Computed values

## C16H21ClNRu in P-1
r2SCAN+rVV10 results
Bader partial charge averaged over N sites: -1.14 e
Bader partial charge averaged over H sites: 0.06 e
Bader partial charge averaged over Ru sites: 0.94 e
Bader partial charge averaged over C sites: -0.03 e
Bader partial charge averaged over Cl sites: -0.67 e

## Na3AlS3 in P2_1/c
r²SCAN results
Bader partial charge averaged over Na sites: 0.86 e
Bader partial charge averaged over Al sites: 2.34 e
Bader partial charge averaged over S sites: -1.64 e

## Ba6(Te2O6)(TeO3)2Cl4 in C2/m
r²SCAN results
Bader partial charge averaged over Ba sites: 1.64 e
Bader partial charge averaged over Te sites: 2.25 e
Bader partial charge averaged over Cl sites: -0.83 e
Bader partial charge averaged over O sites: -1.29 e

## La5In2 in C2/c
r²SCAN results
Bader partial charge averaged over La sites: 0.64 e
Bader partial charge averaged over In sites: -1.60 e

## ZnTe in Cmcm
r2SCAN+rVV10 results
Bader partial charge averaged over Zn sites: 0.59 e
Bader partial charge averaged over Te sites: -0.59 e

## Sc3C2Sb in P6_3/mmc
r²SCAN results
Bader partial charge averaged over Sc sites: 1.69 e
Bader partial charge averaged over C sites: -2.12 e
Bader partial charge averaged over Sb sites: -0.83 e

## RbYMgTe3 in Cmcm
r2SCAN+rVV10 results
Bader partial charge averaged over Rb sites: 0.81 e
Bader partial charge averaged over Y sites: 1.88 e
Bader partial charge averaged over Mg sites: 1.60 e
Bader partial charge averaged over Te sites: -1.43 e

## La8Ti in I4/mmm
r²SCAN results
Bader partial charge averaged over La sites: 0.11 e
Bader partial charge averaged over Ti sites: -0.88 e

## ZrFe4Ge2 in Pnnm
r²SCAN results
Bader partial charge averaged over Zr sites: 1.60 e
Bader partial charge averaged over Fe sites: 0.04 e
Bader partial charge averaged over Ge sites: -0.88 e

## Ge3Cl5F in Cm
r2SCAN+rVV10 results
Bader partial charge averaged over Ge sites: 1.24 e
Bader partial charge averaged over Cl sites: -0.59 e
Bader partial charge averaged over F sites: -0.75 e

## Ba2P2O7 in Pnma
r²SCAN results
Bader partial charge averaged over Ba sites: 1.69 e
Bader partial charge averaged over P sites: 3.86 e
Bader partial charge averaged over O sites: -1.59 e

## Ag2Ta4O11 in R-3c
r²SCAN results
Bader partial charge averaged over Ag sites: 0.74 e
Bader partial charge averaged over Ta sites: 3.07 e
Bader partial charge averaged over O sites: -1.25 e